Computed values

Zn$_{2}$BeS$_{3}$ (space group P3m1)
functional: PET-MAD-S 1.6 (machine-learned potential)
G$_{H}$: 41.40 GPa
isotropic Young's modulus in the Voigt–Reuss–Hill (VRH) scheme: 106.0 GPa
c$_{11}$: 139.4 GPa
c$_{12}$: 51.95 GPa
c$_{13}$: 43.41 GPa
c$_{33}$: 167.0 GPa

Ga$_{2}$AlInO$_{6}$ (space group R3)
functional: MACE-MPA-0+D3(BJ) (machine-learned potential)
G$_{H}$: 87.39 GPa
isotropic Young's modulus in the Voigt–Reuss–Hill (VRH) scheme: 228.4 GPa
c$_{11}$: 347.8 GPa
c$_{12}$: 159.9 GPa
c$_{13}$: 118.2 GPa
c$_{33}$: 297.3 GPa

Zr$_{3}$C$_{2}$ (space group R3m)
functional: PET-OMat-S (machine-learned potential)
G$_{H}$: 75.22 GPa
isotropic Young's modulus in the Voigt–Reuss–Hill (VRH) scheme: 192.0 GPa
c$_{11}$: 307.0 GPa
c$_{12}$: 82.60 GPa
c$_{13}$: 58.47 GPa
c$_{33}$: 279.8 GPa

NiRuGe$_{2}$ (space group P2$_{1}$)
functional: DFT (PBE)
G$_{H}$: 64.17 GPa
isotropic Young's modulus in the Voigt–Reuss–Hill (VRH) scheme: 168.2 GPa
Voigt-Reuss-Hill Poisson ratio ν$_{VRH}$: 0.311
longitudinal sound velocity v$_{l}$ (polycrystalline): 5.085 km/s
polycrystalline transverse sound velocity: 2.664 km/s
Debye temperature derived from elastic moduli: 368.0 K

SnGe2Si5 (space group Pm)
functional: MACE-MPA-0 (machine-learned potential)
G$_{H}$: 37.34 GPa
isotropic Young's modulus in the Voigt–Reuss–Hill (VRH) scheme: 96.12 GPa
mixing energy relative to Sn$_{3}$Si$_{5}$ and Ge$_{3}$Si$_{5}$ in the Pm structure: 11.08 meV atom⁻¹

NiPdCo (space group P3m1)
functional: EAM (force field)
G$_{H}$: 55.82 GPa
isotropic Young's modulus in the Voigt–Reuss–Hill (VRH) scheme: 150.0 GPa
c$_{11}$: 254.6 GPa
c$_{12}$: 122.7 GPa
c$_{13}$: 104.7 GPa
c$_{33}$: 268.9 GPa

Pd$_{3}$Ni$_{2}$MnGe$_{3}$ (space group Amm2)
functional: SevenNet-0 (machine-learned potential)
G$_{H}$: 20.58 GPa
isotropic Young's modulus in the Voigt–Reuss–Hill (VRH) scheme: 58.27 GPa
largest normal-mode wavenumber at the simulation cell's Brillouin-zone center: 230.1 cm⁻¹
Voigt-Reuss-Hill Poisson ratio ν$_{VRH}$: 0.416
longitudinal sound velocity v$_{l}$ (polycrystalline): 3.949 km/s
polycrystalline transverse sound velocity: 1.500 km/s

MoSiC$_{2}$ (space group P6$_{3}$mc)
functional: PET-OMAD-S (machine-learned potential)
G$_{H}$: 77.69 GPa
isotropic Young's modulus in the Voigt–Reuss–Hill (VRH) scheme: 207.6 GPa
c$_{11}$: 304.0 GPa
c$_{12}$: 127.9 GPa
c$_{13}$: 168.2 GPa
c$_{33}$: 391.3 GPa